cubic Y2O3 [Ia-3], Zr on Y's site next to interstitial O, charge -1, on the Y site with 6 O at 2.25 to 2.33 Å, atom: Y with 7 O at 2.25 to 2.45 Å, 2.3 Å from the defect
functional: r²SCAN ΔSCF
remark: such values missed their lab check, which had only other elements
Y 3d core-level shift relative to the same site in the perfect crystal: -0.32 eV
Y 3d core-level binding energy shift relative to the average over Y sites in the perfect crystal: -0.35 eV
Y 3d BE shift due to initial-state effects, relative to the same lattice site in the pristine bulk: -0.30 eV
core-hole screening component of the yttrium 3d XPS chemical shift vs. the same crystallographic site in the defect-free crystal: -0.02 eV

zircon-type HfSiO<sub>4</sub>, Y<sub>Hf</sub>–Si<sub>Hf</sub> complex, charge -1, atom: Y with 8 O at 2.17 to 2.49 Å, part of the defect
functional: r²SCAN ΔSCF
remark: such values missed their lab check, which had only other elements
Y 3d core-level binding energy shift relative to substitutional Y on the Hf site in charge state -1: 0.13 eV
initial-state contribution to the Y 3d core-level shift relative to substitutional Y on the Hf site in charge state -1: 0.14 eV
Y 3d XPS shift due to final-state effects (referenced to yttrium substituting for hafnium in the -1 charge state): -0.01 eV

monoclinic ZrO<sub>2</sub>, Y<sub>Zr</sub>–F<sub>O</sub> complex, charge 0, on the O site with 3 Zr at 2.05 to 2.16 Å, atom: Y with 6 O at 2.16 to 2.34 Å and 1 F at 2.24 Å, part of the defect
functional: HSE06 ΔSCF on r²SCAN geometries
remark: such values missed their lab check, which had only other elements
Y 3d core-level binding energy shift relative to substitutional Y on the Zr site in charge state -1: 0.51 eV

AlN, Y<sub>Al</sub>–Hf<sub>Al</sub> complex, charge +1, atom: Y with 5 N at 2.15 to 3.03 Å, part of the defect
functional: r²SCAN ΔSCF
remark: such values missed their lab check, which had only other elements
Y 3d core-level binding energy shift relative to substitutional Y on the Al site in charge state 0: 0.58 eV
initial-state contribution to the Y 3d core-level shift relative to substitutional Y on the Al site in charge state 0: 0.60 eV
Y 3d XPS shift due to final-state effects (referenced to yttrium substituting for aluminum in the 0 charge state): -0.02 eV

m-HfO<sub>2</sub>, F<sub>i</sub>–Y<sub>Hf</sub> complex, charge -2, atom: Y with 7 O at 2.19 to 2.42 Å and 1 F at 2.43 Å, part of the defect
functional: PBEsol ΔSCF on r²SCAN geometries
remark: such values missed their lab check, which had only other elements
Y 3d core-level binding energy shift relative to substitutional Y on the Hf site in charge state -1: 0.11 eV

hexagonal La2O3 [P-3m1], Y on La's site next to interstitial H, charge -1, atom: Y with 7 O at 2.20 to 2.85 Å, part of the defect
functional: HSE06 ΔSCF on r²SCAN geometries
remark: such values missed their lab check, which had only other elements
Y 3d core-level binding energy shift relative to substitutional Y on the La site in charge state 0: -0.22 eV

zircon (ZrSiO<sub>4</sub>), H<sub>i</sub>–Y<sub>Zr</sub> complex, charge 0, atom: Y with 8 O at 2.20 to 2.52 Å, part of the defect
functional: HSE06 ΔSCF on r²SCAN geometries
remark: such values missed their lab check, which had only other elements
Y 3d core-level binding energy shift relative to substitutional Y on the Zr site in charge state -1: 0.50 eV

HfZrO4 [Pc], F on O's site next to Y on Zr's site, polar orthorhombic phase, Hf and Zr in alternate (001) planes, charge -2, on the O site with 2 Zr at 2.04 to 2.16 Å and 1 Hf at 2.13 Å, atom: Y with 1 F at 2.19 Å and 6 O at 2.21 to 2.41 Å, part of the defect
functional: HSE06 ΔSCF on r²SCAN geometries
remark: such values missed their lab check, which had only other elements
Y 3d core-level binding energy shift relative to substitutional Y on the Hf site in charge state -1: -0.24 eV

sapphire (Al<sub>2</sub>O<sub>3</sub>), O<sub>i</sub>–Y<sub>Al</sub> complex, charge 0, atom: Y with 7 O at 2.08 to 2.36 Å, part of the defect
functional: PBEsol ΔSCF on r²SCAN geometries
remark: such values missed their lab check, which had only other elements
Y 3d core-level binding energy shift relative to substitutional Y on the Al site in charge state 0: -0.15 eV